DFT results

orthorhombic Sc5As4Te(010) slab in Immm, terminated by Sc5As4Te over Sc5As4Te
functional: r²SCAN
vertical relaxation of surface arsenic (negative towards the centre of the slab): 0.03 angstrom
vertical relaxation of surface tellurium (negative towards the centre of the slab): 0.43 angstrom

YPtAl2 in Cmcm, (100) surface, ending in YPtAl2 over YPtAl2
functional: r²SCAN
vertical relaxation of surface aluminum (negative towards the centre of the slab): 0.00 angstrom
vertical relaxation of surface platinum (negative towards the centre of the slab): -0.09 angstrom
vertical relaxation of surface yttrium (negative towards the centre of the slab): -0.04 angstrom

orthorhombic Zr2Ga3(010) slab in Fdd2, terminated by half a plane of Ga over Zr
functional: r²SCAN
vertical relaxation of surface gallium (negative towards the centre of the slab): -0.01 angstrom

orthorhombic GeV2O4F2(010) slab in Pnma, terminated by F over VO
functional: r2SCAN+U
vertical relaxation of surface fluorine (negative towards the centre of the slab): 0.90 angstrom

orthorhombic V5B6(131) slab in Cmmm, terminated by B over V2B2
functional: r²SCAN
vertical relaxation of surface boron (negative towards the centre of the slab): -0.04 angstrom

monoclinic Cu(IO3)2(001) slab in P21/m, terminated by 2 O over I
functional: r2SCAN+rVV10
vertical relaxation of surface oxygen (negative towards the centre of the slab): 0.00 angstrom

tetragonal GdBi2O4I(102) slab in P4/mmm, terminated by O over O and GdBi2I
functional: r²SCAN
vertical relaxation of surface oxygen (negative towards the centre of the slab): -0.32 angstrom

rhombohedral Li8PbO6(2-1-13) slab in R-3, terminated by Li over Li, Li and 2 O
functional: r²SCAN
vertical relaxation of surface lithium (negative towards the centre of the slab): -0.01 angstrom